compound	space group	case	functional	remark	computed energy band gap [eV]	experiment
ZnNi4Sc	#216	(001)-plane biaxial strain: +1.5%, cell clamped out of plane	HISS	-	0.00	-
Lu2AsTe	#156	-	HISS+SOC	-	0.00	-
Cr2TiS6	#12	uniaxial strain ∥ [010]: -0.75%	HSE06	-	0.00	-
Au2PtSc	#123	cell parameters taken from ScPtPd2	r2SCAN	-	0.00	-
Ba2Mg2AsSbF2	P4mm	-	optB88-vdW	-	1.37	-
Hf6HgBi2	P-62m	-	PBEsol	-	0.00	-
NiH3	#167	-	HSE06	-	0.00	-
Mg5Se4Te	#139	-	r2SCAN	-	1.94	-
FeWV6	#38	under biaxial strain of +0.5% in the (001) plane	HSE06	-	0.00	-
SnHfSr3O7	#107	cell parameters taken from Ca3HfSnO7	evGW0@r2SCAN	-	5.84	-
GaAlB2As4	Amm2	-	PBEsol	-	0.55	-
Rb2AsGeH	P21/m	-	sX-LDA	-	0.50	-
PdCs2O2	#71	-	CAM-B3LYP	-	5.90	-
Mg2ScWO6	R3	R3 order with 25% unlike pairs	WC	-	0.00	-
Y2Mg	#139	under biaxial strain of +1.5% in the (100) plane	HSE06	-	0.00	-
TiNiO3	#155	-	r2SCAN	not the ground state	1.49	-
SnZrHf2S8	#1	at 0.5 GPa	r2SCANh	-	1.46	-
Pd2Co3Pt2Ni	I-4m2	-	HSE06	-	0.00	-
Al2AuNi3	#191	cell parameters taken from Ni3AuIn2	r2SCAN	-	0.00	-
cubic VBaO3	-	uniaxial strain ∥ [111]: -1.5%	LDA	-	0.00	-
TiCu2BaS4	#23	at 3 GPa	N12	-	0.53	-
Ag2MnSeO6	R3	on the lattice of Ag2MnTeO6	PBE0-1/3	-	3.27	-
Bi2AsSe2	#12	at 4 GPa	r2SCAN+D3(BJ)	-	0.00	-
BiOF	#166	-	LDA	-	2.98	BiOF (P4/nmm): band gap = 3.4 eV